Simulation summary

CrPd12Zn3 in P4/mmm was studied in DFT (r2SCAN), where its Fermi-level density of states equals 1.03 per eV per atom.
Within DFT (r2SCAN), LaCu2Ag in R-3m is found to have a Fermi-level density of states of 0.66 per eV per atom.